compound  space group  system  theory  result
Ca0.625Sr0.375SnO3  Pnma  random alloy  DFT (r2SCAN)  mean first-shell distance R for Ca–O pairs 2.56 angstrom; mean first-shell distance R for Sr–O pairs 2.63 angstrom
Ru0.75Re0.25  P63/mmc  configurationally random alloy  DFT (r2SCAN)  ⟨dNN(Ru–Ru)⟩ 2.69 angstrom; mean first-shell distance R for Ru–Re pairs 2.69 angstrom; ⟨dNN(Re–Re)⟩ 2.71 angstrom
Lu0.75Tb0.25VO4  I41/amd  configurationally random alloy  DFT (r2SCAN)  mean first-shell distance R for Lu–O pairs 2.33 angstrom; mean first-shell distance R for Tb–O pairs 2.37 angstrom
V0.5Ta0.5B2  P6/mmm  configurationally random alloy  DFT (r2SCAN)  mean first-shell distance R for V–B pairs 2.35 angstrom; mean first-shell distance R for Ta–B pairs 2.39 angstrom
Mn0.75Ga0.25Pd2  Pnma  configurationally random alloy  DFT (r2SCAN)  ⟨dNN(Mn–Mn)⟩ 3.04 angstrom; mean first-shell distance R for Mn–Ga pairs 3.12 angstrom; mean first-shell distance R for Mn–Pd pairs 2.71 angstrom; ⟨dNN(Ga–Ga)⟩ 3.21 angstrom; mean first-shell distance R for Ga–Pd pairs 2.68 angstrom
Ga0.969B0.031P  F-43m  configurationally random alloy  DFT (r2SCAN)  mean first-shell distance R for Ga–P pairs 2.36 angstrom; mean first-shell distance R for B–P pairs 2.06 angstrom
Co1.5Fe0.5MnAl  Fm-3m  configurationally random alloy  DFT (r2SCAN)  mean first-shell distance R for Co–Mn pairs 2.47 angstrom; mean first-shell distance R for Co–Al pairs 2.48 angstrom; mean first-shell distance R for Fe–Mn pairs 2.56 angstrom; mean first-shell distance R for Fe–Al pairs 2.55 angstrom
Ta1.476V0.524C  P-3m1  configurationally random alloy  DFT (r2SCAN)  mean first-shell distance R for Ta–C pairs 2.17 angstrom; mean first-shell distance R for V–C pairs 2.08 angstrom